crystal & system & theory & remark & result \\
\hline
clean Ta(110) & ordered monolayer of the thiol C11H25NS (R-SH → RS* + ½ H2, R = 11-aminoundecyl), packing density 5.21 molecules/nm², 2 per supercell & rev-vdW-DF2 & - & total number of gauche linkages in the tails 0 per cell; mean number of surface anchoring bonds 3.5 per molecule; mean bond length between adsorbate S and surface Ta 2.53 Å \\
bare tetragonal SrTiO3(001), TiO2-ended & ordered monolayer of the phosphonic acid C18H39O3P (R-PO(OH)2 → RPO3H* + H*, R = octadecyl, H* on a surface anion), packing density 3.3 molecules/nm², 1 per supercell & rev-vdW-DF2 & - & total number of gauche linkages in the tails 0 per cell; mean number of surface anchoring bonds 2 per molecule; mean bond length between adsorbate O and surface Ti 2.00 Å \\
clean anatase TiO2(101) surface & ordered monolayer of the phosphonic acid C12H24F3O3P (R-PO(OH)2 → RPO3H* + H*, R = 12,12,12-trifluorododecyl, H* on a surface anion), packing density 3.45 molecules/nm², 2 per supercell & rev-vdW-DF2 & - & total number of gauche linkages in the tails 0 per cell; mean number of surface anchoring bonds 1.5 per molecule; mean bond length between adsorbate O and surface Ti 2.00 Å \\
bare TiN(100) surface & ordered monolayer of the carboxylic acid C13H23F3O2 (R-COOH → RCOO* + ½ H2, R = 12,12,12-trifluorododecyl), packing density 3.2 molecules/nm², 2 per supercell & rev-vdW-DF2 & - & total number of gauche linkages in the tails 0 per cell; mean number of surface anchoring bonds 2 per molecule; mean bond length between adsorbate O and surface Ti 2.09 Å \\
clean Ir(111) & ordered monolayer of the phosphonic acid C6H6F9O3P (R-PO(OH)2 → RPO3H* + ½ H2, R = 1H,1H,2H,2H-perfluorohexyl), packing density 3.14 molecules/nm², 2 per supercell & rev-vdW-DF2 & - & total number of gauche linkages in the tails 0 per cell; mean number of surface anchoring bonds 2 per molecule; mean bond length between adsorbate O and surface Ir 2.16 Å \\
clean Al(111) & ordered monolayer of the carboxylic acid C12H24O2 (R-COOH → RCOO* + ½ H2, R = undecyl), packing density 3.63 molecules/nm², 1 per supercell & rev-vdW-DF2 & - & total number of gauche linkages in the tails 0 per cell; mean number of surface anchoring bonds 2 per molecule; mean bond length between adsorbate O and surface Al 1.92 Å \\
clean Cu(110) & ordered monolayer of the amine C8H19N (R-NH2 → RNH2*, R = octyl), packing density 3.72 molecules/nm², 1 per supercell & rev-vdW-DF2 & - & total number of gauche linkages in the tails 0 per cell; mean number of surface anchoring bonds 1 per molecule; bond length between the molecule's anchoring N atom and the substrate Cu 2.08 Å \\
clean β-Ga2O3 (010) surface & ordered monolayer of the sulfonic acid C12H26O3S (R-SO3H → RSO3* + H*, R = dodecyl, H* on a surface anion), packing density 2.91 molecules/nm², 2 per supercell & rev-vdW-DF2 & - & total number of gauche linkages in the tails 0 per cell; mean number of surface anchoring bonds 1.5 per molecule; mean bond length between adsorbate O and surface Ga 1.92 Å \\
bare Ag(111) & ordered monolayer of the phosphonic acid C11H23O3P (R-PO(OH)2 → RPO3H* + ½ H2, R = undec-10-enyl), 3.47 molecules per nm², 1 per cell & rev-vdW-DF2 & - & total number of gauche linkages in the tails 0 per cell; mean number of surface anchoring bonds 3 per molecule; mean bond length between adsorbate O and surface Ag 2.40 Å \\
clean Pt(111) & ordered monolayer of the thiol C11H24OS (R-SH → RS* + ½ H2, R = 11-hydroxyundecyl), packing density 3.75 molecules/nm², 1 per supercell & rev-vdW-DF2 & - & total number of gauche linkages in the tails 0 per cell; mean number of surface anchoring bonds 3 per molecule; mean bond length between adsorbate S and surface Pt 2.52 Å \\
bare Rh(111) & ordered monolayer of the thiol C11H25NS (R-SH → RS* + ½ H2, R = 11-aminoundecyl), 5.36 molecules per nm², 1 per cell & rev-vdW-DF2 & - & total number of gauche linkages in the tails 0 per cell; mean number of surface anchoring bonds 3 per molecule; mean bond length between adsorbate S and surface Rh 2.46 Å \\
diamond(111):H at full coverage (one H per topmost C atom) & ordered monolayer of the alkene C6H12 (C-H* + R-CH=CH2 → C-CH2CH2R*, R = butyl), packing density 5.21 molecules/nm², 2 per supercell & rev-vdW-DF2 & - & total number of gauche linkages in the tails 0 per cell; mean number of surface anchoring bonds 1 per molecule; mean bond length from the molecule's C to the surface's C 1.58 Å \\
bare RuAl(110) surface & ordered monolayer of the alcohol C12H26O (R-OH → RO* + ½ H2, R = dodecyl), packing density 3.19 molecules/nm², 2 per supercell & rev-vdW-DF2 & r2SCAN+rVV10's magnetism here may be an artefact & total number of gauche linkages in the tails 0 per cell; mean number of surface anchoring bonds 3 per molecule; mean bond length between adsorbate O and surface Al 1.98 Å; mean bond length between adsorbate O and surface Ru 2.44 Å \\
H–Ge(111) (one H on each surface Ge) & ordered monolayer of the alkyne C6H10 (Ge-H* + R-C≡CH → Ge-CH=CHR*, R = butyl), packing density 4.81 molecules/nm², 2 per supercell & rev-vdW-DF2 & - & total number of gauche linkages in the tails 0 per cell; mean number of surface anchoring bonds 1 per molecule; mean bond length between adsorbate C and surface Ge 1.96 Å \\
pristine (0001) surface of hexagonal La2O3 & ordered monolayer of the thiol C4H10S (R-SH → RS* + H*, R = butyl, H* on a surface anion), packing density 4.99 molecules/nm², 2 per supercell & rev-vdW-DF2 & includes a rearrangement of the surface & total number of gauche linkages in the tails 0 per cell; mean number of surface anchoring bonds 3 per molecule; mean bond length between adsorbate S and surface La 3.05 Å \\
clean Co(0001) & ordered monolayer of the phosphonic acid C12H24F3O3P (R-PO(OH)2 → RPO3H* + ½ H2, R = 12,12,12-trifluorododecyl), packing density 3.17 molecules/nm², 1 per supercell & rev-vdW-DF2 & - & total number of gauche linkages in the tails 0 per cell; mean number of surface anchoring bonds 3 per molecule; mean bond length between adsorbate O and surface Co 2.11 Å \\
bare Ni(111) & ordered monolayer of the alkyne C10H18 (R-C≡CH → RCC* + ½ H2, R = octyl), 4.81 molecules per nm², 1 per cell & rev-vdW-DF2 & - & total number of gauche linkages in the tails 0 per cell; mean number of surface anchoring bonds 6 per molecule; mean bond length between adsorbate C and surface Ni 1.98 Å \\
bare AlN(10-10) surface & ordered monolayer of the alcohol C18H38O (R-OH → RO* + H*, R = octadecyl, H* on a surface anion), packing density 2.59 molecules/nm², 2 per supercell & rev-vdW-DF2 & - & total number of gauche linkages in the tails 0 per cell; mean number of surface anchoring bonds 1 per molecule; mean bond length between adsorbate O and surface Al 1.75 Å \\